{"compound": "As dangling bond backed by one each of As, Ga and In, with a SH group added, near the interface of Al2O3 on As-terminated In0.5Ga0.5As(001)", "system": "1.3 Å into the In0.5Ga0.5As from interface 2, the lower As-terminated (001) face of In0.5Ga0.5As against Al2O3", "method": "DFT-r2SCAN", "remark": "one site in one model; one charge is only metastable; a lower structure may be missing; the passivant also bonds to other atoms; the passivant doesn't stay bonded at the defect; the defect moves or rebonds away from this site; a nearby site is lower; a lower state of another sort isn't counted; its depth differs with its charge; the same calculation in HSE06 missed its lab check", "(0/-1) charge transition level above the VBM of In0.5Ga0.5As [eV]": 0.46, "(0/-2) charge transition level above the VBM of In0.5Ga0.5As [eV]": 0.38}